Formula, System, Method, Result
first TS on the Al–N cleavage pathway for F⁻ attack on the AlN model cluster Al(OH)F(H2O)-NHAl(OH)2(H2O) in aqueous solution, "3 further explicit waters, etchant at 1 mol/L, a path on which the metal first binds the new group; at this point: Al-F forms and H transfer", B3LYP-D4/C-PCM, Al–N(leaving group) distance 1.924 Å; absolute value of the imaginary frequency 111 cm^-1; length of the forming Al–F bond 2.656 Å; angle θ between the incipient bond and the bond to the leaving group (LG) 78 degrees
intermediate of the gas-phase ligand exchange Zr(N(CH3)2)4 + AlH3 → ZrH(N(CH3)2)3 + AlH2(N(CH3)2), "in the singlet state, with the new bonds and those yet to be cleaved", ωB97X-D3(BJ), d(Al–N) for the bond formed by the reaction 1.92 Å; bond order (Mayer) of the Al–N bond formed on going from reactants to products 0.64
reactant complex of the gas-phase ligand exchange Sn(N(CH3)2)4 + AlCl3 → Sn(N(CH3)2)3Cl + Al(N(CH3)2)Cl2, multiplicity: singlet, ωB97X-D3(BJ), d(Al–N) for the bond formed by the reaction 1.94 Å; bond order (Mayer) of the Al–N bond formed on going from reactants to products 0.66